Computed values

Formula, System, Method, Remark, Result
NH-terminated TiN(111) (a full NH monolayer on the sites of the next N layer), "reaction N-H* + RuO4 → N-RuO3(OH)*, surface cell area 0.93 nm²", RPBE//r²SCAN+rVV10, r2SCAN+rVV10 missed its lab check on barriers; a structure isn't fully relaxed, transition-state energy (relative to the separated reactants) -0.95 eV
a-SiO2 with a surface OH coverage of 4.1 per nm², "reaction O-H* + Mo(NtBu)2(NMe2)2 → O-Mo(NtBu)2(NMe2)* + HNMe2 (Mo(NtBu)2(NMe2)2 = bis(tert-butylimido)bis(dimethylamido)molybdenum) at a full inhibitor layer of bis(dimethylamino)dimethylsilane (bound by SiMe2(NMe2)2 + H* → SiC4H12N* + C2H7N; 2.1 per nm²), surface cell area 1.45 nm²", r²SCAN+rVV10, "not checked against measurements; from a constrained structure, not a true saddle; one patch of a glass that a learned potential made; the slab has a lower form", transition-state energy (relative to the separated reactants) 0.04 eV; activation barrier (from the adsorbed state) 0.83 eV
a-Si3N4 slab terminated by NH2 (4.3 nm⁻²) and NH (4.3 nm⁻²), "reaction N-H* + Ru(tmm)(CO)3 → N-Ru(CO)3(tmm·H)* (Ru(tmm)(CO)3 = tricarbonyl(trimethylenemethane)ruthenium) at a full inhibitor layer of trichloro(propyl)silane (bound by Si(nPr)Cl3 + H* → SiC3H7Cl2* + HCl; 2.6 per nm²), surface cell area 1.16 nm²", HSE06-D3(BJ)//r²SCAN+rVV10, "not checked against measurements; a higher saddle may lie on the way; from a constrained structure, not a true saddle; its edge-sharing tetrahedra may be unusually reactive; one patch of a glass that a learned potential made; the slab has a lower form", "transition-state energy (relative to the separated reactants) 2.38 eV; activation barrier (from the adsorbed state) 3.03 eV; shift of the transition-state energy by the inhibitor (inhibited less uninhibited surface, each at its best site) 2.03 eV"
bare W(110), "reaction Hf(OtBu)4 → C16H35HfO4* + H* (by C-H scission; Hf(OtBu)4 = tetrakis(tert-butoxo)hafnium) at a full inhibitor layer of trimethoxy(propyl)silane (bound by Si(nPr)(OMe)3 → SiC5H13O2* + CH2O* + ½ H2; 2.0 per nm²), less one molecule per cell,, 1.48 nm² cell", optB88-vdW//r²SCAN+rVV10, not checked against measurements; the reference layer relaxed to a lower form, "transition-state energy (relative to the separated reactants) -0.78 eV; activation barrier (from the adsorbed state) 0.83 eV; shift of the transition-state energy by the inhibitor (inhibited less uninhibited surface, each at its best site) 1.58 eV; reaction energy (from the separated reactants to the adsorbed products) -2.00 eV"
bare Ru(0001), "reaction [C6H5N]H* + Ta(NMe2)5 → [C6H5N]Ta(NMe2)4* + HNMe2 (Ta(NMe2)5 = pentakis(dimethylamido)tantalum) at a full inhibitor layer of aniline (bound by aniline → C6H6N* + ½ H2; 1.9 per nm²), 1.57 nm² cell", r²SCAN+rVV10, not checked against measurements, transition-state energy (relative to the separated reactants) 0.06 eV; activation barrier (from the adsorbed state) 1.21 eV; reaction energy (from the separated reactants to the adsorbed products) -0.57 eV; reaction energy (from the separated reactants to the separated products) -0.47 eV
amorphous HfO2 with 6.7 OH per nm², "reaction [C2H5O]* + MoCl5 → Cl* + [C2H5O]MoCl4 at a full inhibitor layer of ethanol (bound by EtOH + OH* → C2H5O* + H2O; 5.9 per nm²), 1.19 nm² cell", HSE06-D3(BJ)//r²SCAN+rVV10, not checked against measurements; an unconfirmed saddle; one patch of a glass that a learned potential made, transition-state energy (relative to the separated reactants) 0.32 eV
a-TiO2 with a surface OH coverage of 4.1 per nm², "reaction [C6H5N]H* + Ru(EtCp)2 → [C6H5N]Ru(EtCp)* + EtCpH (Ru(EtCp)2 = bis(ethylcyclopentadienyl)ruthenium) at a full inhibitor layer of aniline (bound by aniline + OH* → C6H6N* + H2O; 2.7 per nm²), surface cell area 1.46 nm²", HSE06-D3(BJ)//r²SCAN+rVV10, not checked against measurements; an unconfirmed saddle; one patch of a glass that a learned potential made, transition-state energy (relative to the separated reactants) 1.59 eV; activation barrier (from the adsorbed state) 2.81 eV
clean copper (111) surface, "reaction HfCp2Cl2 → Hf(C5H5)2Cl* + Cl* (HfCp2Cl2 = dichlorobis(cyclopentadienyl)hafnium) at a full inhibitor layer of acetylacetone (enol) (bound by Hacac → C5H7O2* + ½ H2; 2.7 per nm²), less one molecule per cell,, surface cell area 1.48 nm²", r²SCAN+rVV10, "not checked against measurements; a lower path may exist; the inhibitors move aside, over an unknown barrier", "transition-state energy (relative to the separated reactants) -0.46 eV; activation barrier (from the adsorbed state) 0.57 eV; shift of the transition-state energy by the inhibitor (inhibited less uninhibited surface, each at its best site) 0.25 eV"
a-Al2O3 with a surface OH coverage of 7.2 per nm², "reaction Ru(tmm)(CO)3 → Ru(tmm)(CO)2* + CO (Ru(tmm)(CO)3 = tricarbonyl(trimethylenemethane)ruthenium) at a full inhibitor layer of bis(dimethylamino)dimethylsilane (bound by SiMe2(NMe2)2 + H* → SiC4H12N* + C2H7N; 1.8 per nm²), less one molecule per cell,, surface cell area 1.11 nm²", r²SCAN+rVV10, not checked against measurements; an unconfirmed saddle; one patch of a glass that a learned potential made; the slab has a lower form, "transition-state energy (relative to the separated reactants) 0.85 eV; activation barrier (from the adsorbed state) 1.66 eV; shift of the transition-state energy by the inhibitor (inhibited less uninhibited surface, each at its best site) 0.07 eV"